Computed values

HSE12 run on Sc2TiO5 (Cmc21) finished: theoretical VBM–CBM gap = 5.53 eV
PBEsol run on CuIn2 (R-3m, No. 166) finished: average volume per atom = 20.6 A^3/atom
TM run on YIn4N5 (I-4m2, No. 119) finished: DOS within ~0.2 eV of EF = 0.046 states/eV per atom
r2SCAN run on Ba5V4O15 (P-3m1, No. 164), keeping the Ba5Nb4O15 lattice finished: theoretical minimum direct band gap = 1.604 eV
LDA run on SrLa2PbO6 (R-3, No. 148) finished: me* = 0.58 m₀
HSE12+SOC run on TiTaSi2 (Immm, No. 71) finished: DOS within ~0.2 eV of EF = 0.297 states/eV per atom, Fermi velocity averaged over the Fermi surface = 7.414 10⁵ m/s
rVV10 run on ZrSnSeTe3 (P3m1, No. 156) finished: DOS within ~0.2 eV of EF = 0.559 states/eV per atom, G_VRH = 4.35 GPa, Hill-averaged Young's modulus = 12.42 GPa, elastic modulus C11 = 48.36 GPa, elastic modulus C12 = 33.87 GPa, elastic modulus C13 = 16.21 GPa
B1WC run on CsInBr2 (R-3m, No. 166), (0001) biaxial strain, ε∥ = +2.25%, ε⊥ = 0 finished: theoretical VBM–CBM gap = 3.40 eV